DFT results

1. CuTe(001) [Pmmn]/6H SiC(0001)B: r²SCAN+rVV10 with HSE06 band edges (remark: this method failed a lab check: a barrier's change between two metals on one substrate) electron barrier 2.26 eV, hole barrier 0.658 eV
2. Pt(110) [Fm-3m]/La4O4Se3(100) [Amm2]: r²SCAN+rVV10 with HSE06 band edges (remark: this method failed a lab check: a barrier's change between two metals on one substrate) electron barrier 0.695 eV, hole barrier 1.53 eV
3. TaB2(10-11) [P6/mmm]/NiO(100) [Fm-3m]: r²SCAN+rVV10 with HSE06 band edges (remark: this method failed a lab check: a barrier's change between two metals on one substrate) electron barrier 2.68 eV, hole barrier 1.94 eV
4. Pt2Ge on In2AsP(001): r²SCAN with HSE06 band edges (remark: this method failed a lab check: a barrier's change between two contacts on one III–V crystal; this method failed a lab check: a barrier's change between two nitrides or other such compounds on Si or Ge) electron barrier 0.254 eV, hole barrier 0.497 eV
5. film of a-Y0.7P0.3O1.8 on 4H-SiC: r²SCAN with hybrid band edges (remark: a learned potential made the glass; this method failed a lab check: barrier for electrons) electron barrier 1.64 eV
6. C(0001) [P6_3/mmc]/CaPtF6(01-12) [R-3]: r²SCAN+rVV10 with HSE06 band edges (remark: this method failed a lab check: a barrier's change between two metals on one substrate) electron barrier 0.661 eV, hole barrier 3.99 eV
7. Ti(0001) [P6_3/mmc]/InAs(110) [F-43m], coincidence cell 2: r²SCAN+rVV10 with HSE06 band edges (remark: this method failed a lab check: a barrier's change between two metals on one substrate) electron barrier -0.663 eV, hole barrier 0.953 eV
8. Ca5Ge3 on SiGe(001): r²SCAN with HSE06 band edges electron barrier 0.518 eV, hole barrier 0.517 eV
9. Cu3Au(111) on Li2CO3(001) (zabuyelite structure): r²SCAN+rVV10 with HSE06 band edges electron barrier 4.07 eV
10. TaN(10-11) [P-62m]/BaO2(001) [I4/mmm]: r²SCAN+rVV10 with HSE06 band edges (remark: this method failed a lab check: a barrier's change between two metals on one substrate) electron barrier 2.83 eV, hole barrier 1.03 eV
11. single-layer α-In2Se3 (tetrahedral In down) supported on Ir(100): r²SCAN+rVV10 with HSE06 band edges (remark: the sheet didn't stay whole; this method failed a lab check: a barrier's change between two contacts, against spectra) electron barrier 0.110 eV, hole barrier 1.43 eV
12. TiC(100) [Fm-3m]/Ca3PN(110) [Pm-3m]: r²SCAN+rVV10 with HSE06 band edges (remark: this method failed a lab check: a barrier's change between two metals on one substrate) electron barrier 1.67 eV, hole barrier -0.0518 eV